* amorphous InGaZnO4 of low density (5.53 g/cm³), Ga atom (bonded to 4 O at 1.84 to 1.91 Å), defect-free, quenched sample 8: LAK on r2SCAN geometries (remark: such values missed their lab check; a learned potential made the glass) quadrupole coupling C_Q of ⁷¹Ga 12.4 MHz
* HCl/m-HfO₂(-111) at a coverage of 5.3 HCl per nm², starting from the clean surface, A = 1.31 nm² per surface cell: r2SCAN+rVV10 (remark: a rebuilt layer, which a real surface needn't reach; from a provisional projection) mean ICOHP of the intact back bonds to Hf before the modification (surface O bonded to 2 H of the added atoms) -6.98 eV, mean ICOHP of the intact back bonds to Hf after the modification (surface O bonded to 2 H of the added atoms) -3.14 eV
* α-quartz SiO2 (P3221), F on O's site next to interstitial H, charge 0, atom: Si with 1 H at 1.44 Å and 3 O at 1.60 to 1.63 Å, 1.4 Å from the defect: HSE06 ΔSCF on r2SCAN geometries (remark: such values missed their lab check; the frozen core may make Si's shifts 10 to 20% too large) core-level Si 2p binding-energy shift (relative to the perfect crystal) -0.96 eV
* the reaction CH3C(CH2)OH* → CH3C(CH)OH* + H* on Ru(10-15): harmonic transition-state theory on r2SCAN+rVV10//rev-vdW-DF2 (remark: the same calculation in rev-vdW-DF2 missed its lab check on barriers) log10 of the forward rate constant in s⁻¹ (200 °C) 8.9, log10 of the forward rate constant in s⁻¹ (300 °C) 9.6, log10 of the forward rate constant in s⁻¹ (400 °C) 10.0, log10 of the backward rate constant in s⁻¹ (300 °C, per site at unit coverages) 6.6, log10 of the reaction probability per collision from the gas (300 °C) 0.0
* clean In₂O₃(111), bixbyite (D5_3) structure, reaction In(OCH3)3* + 3 H* (on O) → In vacancy holding 3 H + In(OCH3)3(g) at a top In atom (originally bonded to 5 O), A = 1.78 nm² per surface cell: HSE06-D3(BJ)//r2SCAN+rVV10 (remark: not checked against measurements; a state may be metastable) desorption energy of the etch product 4.76 eV
* H loss from adsorbed MoO₂(NH₂)Cl to give MoO₂(NH)Cl* and H* on β-Mo₂N(001) with Mo/N termination: harmonic transition-state theory on RPBE//rev-vdW-DF2 log10 of the forward rate constant in s⁻¹ (200 °C) -1.9, log10 of the forward rate constant in s⁻¹ (300 °C) 0.7, log10 of the forward rate constant in s⁻¹ (400 °C) 2.6
* the reaction Zn(acac)* → Zn* + acac* on Ir(111), acac: acetylacetonate: RPBE//rev-vdW-DF2 (remark: this method puts whole depositions too far uphill) reaction energy (each species adsorbed separately) 0.24 eV
* bare α-Al2O3(0001), Si atom (in C2H7OSi; bonded to O and 2 C, and to O of the surface) of reacted SiMe3(OH) (split into C2H7OSi (on Al and O) and CH3 (on Al)), coverage 0.73 per nm²: PBEsol ΔSCF on r2SCAN+rVV10 geometries (remark: not checked against measurements; other products may be lower) core-level Si 2p3/2 binding-energy shift (relative to Si bonded to O and 3 C in gaseous SiMe3(OH)) 0.81 eV
* Mo(CH₂CHCH₂)₄/HCHO process for Mo, Mo(CH₂CHCH₂)₄(g) + 6 HCHO(g) → Mo(s) + 6 C₂H₂(g) + 6 CO(g) + 10 H₂(g): CCSD(T) with measured sublimation enthalpies reaction enthalpy at 298 K 10.89 eV
* substitutional nitrogen impurity (N_O) in amorphous In-Ga-Zn-O of composition In:Ga:Zn = 1:1:2, O site originally coordinated by two Ga (1.84, 1.88 Å) and one Zn (1.97 Å), Fermi level at the CBM, referenced to ½N₂ and ½O₂: DFT-r2SCAN (remark: a learned potential made the glass; not checked against measurements, and a related check on crystals missed; a single hole may be bound too weakly; one site in one model) formation energy (charge 0) 4.15 eV
* gaseous W(CO)5(NCMe), name: (acetonitrile)pentacarbonyltungsten: ωB97M-V without VV10//ωB97X-D3(BJ) (remark: not checked against measurements) mean static electronic polarizability 25.2 Å³
* dissociation of SiH₃N(CH₃)₂* into SiH₂N(CH₃)₂* and H* on Si-terminated hexagonal MoSi₂(10-11): RPBE//rev-vdW-DF2 (remark: the reactant is unbound in this method, so this means little) activation barrier from the adsorbed reactant 0.70 eV
* SiF₄ on an a-Si₃N₄ slab with 4.3 NH₂ and 4.3 NH per nm², coverage 0.86 per nm², reacted: split into SiF3 (on N) and F (on Si), 1 Si-F bond opened: HSE06-D3//r2SCAN+rVV10 (remark: not checked against measurements; one small patch, and a learned potential made the glass; the surface is metastable, as it has a lower form; other products may be lower) reactive adsorption energy from the gas (negative if exothermic) -1.21 eV
* Si(001)-(2×1):H surface (termination intact outside the sites involved), band of the twist of GeH2 bonded to two Si (mixed with the wag of GeH2 bonded to two Si; one mode per cell) at the reacting site before the step Cl* + H* → HCl(g) (with one atom from each of two neighbouring top atoms that aren't dimerised (GeH-Cl and GeH-H); each site atom also has an outer H), A_cell = 2.4 nm²: rev-vdW-DF2 (remark: not checked against measurements) infrared intensity (per cell, field normal to the surface) 0.0 km/mol
* NiSi (MnP-type) (110) twin GB with B interstitials, areal solute density 1.47 atoms/nm²: PBEsol + Landauer transport (remark: the same calculation in r2SCAN missed its lab check on pure metals' clean boundaries; may not be converged) specific resistance added to the clean boundary's 0.040 fΩ m², specific resistance 1.19 fΩ m², mean electron reflection probability 42.4 %, Landauer conductance per area 0.3556 ×10¹⁵ S/m²